DFT results

Crystal	Functional	Remark	Barrier for descending the step by exchange, from its upper edge [eV]
single Zr adatom at an A step (with a square microfacet) of Cu(111)	r2SCAN+rVV10	this method missed its lab check on barriers; the adatom is metastable, as it's lower once it enters or rearranges the surface; a lower route may have been missed	0.305